Simulation summary

r2SCAN+rVV10 predicts that a freestanding (011)-oriented HfO2 thin film 8 cation layers thick, cut from the ferroelectric orthorhombic Pca2_1 phase (polar axis c, bare) (remark: not checked against measurements; it may have no barrier to the lower form; only metastable) has a mean bond length in cation layer 1 (counted from the polarization's positive face) of 2.066 Å, a mean bond length in cation layer 2 (counted from the polarization's positive face) of 2.135 Å, a mean bond length in cation layer 3 (counted from the polarization's positive face) of 2.112 Å, a mean bond length in cation layer 4 (counted from the polarization's positive face) of 2.104 Å, a mean bond length in cation layer 5 (counted from the polarization's positive face) of 2.112 Å and a mean bond length in cation layer 6 (counted from the polarization's positive face) of 2.123 Å.
r2SCAN+rVV10 predicts that a free-standing (11-20) film of 8 cation layers cut from hexagonal (P-3m1) La2O3 (indexed on a 3.9 × 3.9 × 6.1 Å cell, with 2 HF taken up on each face per 41 Å² cell) (remark: not checked against measurements) has a mean bond length in cation layer 1 (counted from the surface, mean of both faces) of 2.447 Å, a mean bond length in cation layer 2 (counted from the surface, mean of both faces) of 2.467 Å, a mean bond length in cation layer 3 (counted from the surface, mean of both faces) of 2.439 Å and a mean bond length in cation layer 4 (counted from the surface, mean of both faces) of 2.447 Å.
r2SCAN+rVV10 predicts that the 5-cation-layer CeO2(111) slab (fluorite, Fm-3m) in vacuum (with 3 × (O replaced by 2 F) on each face per 51 Å² cell) (remark: not checked against measurements) has a mean bond length in cation layer 1 (counted from the surface, mean of both faces) of 2.337 Å, a mean bond length in cation layer 2 (counted from the surface, mean of both faces) of 2.344 Å and a mean bond length in cation layer 3 (counted from the surface, mean of both faces) of 2.350 Å.
r2SCAN+rVV10 gives an isolated slab of 12 cation layers cut parallel to the (010) plane of β-Ga2O3 (space group C2/m) (indexed on a 12.2 × 3.0 × 5.8 Å cell, bare) (remark: not checked against measurements) a mean bond length in cation layer 1 (counted from the surface, mean of both faces) of 1.922 Å, a mean bond length in cation layer 2 (counted from the surface, mean of both faces) of 1.897 Å, a mean bond length in cation layer 3 (counted from the surface, mean of both faces) of 1.930 Å, a mean bond length in cation layer 4 (counted from the surface, mean of both faces) of 1.930 Å, a mean bond length in cation layer 5 (counted from the surface, mean of both faces) of 1.930 Å and a mean bond length in cation layer 6 (counted from the surface, mean of both faces) of 1.930 Å.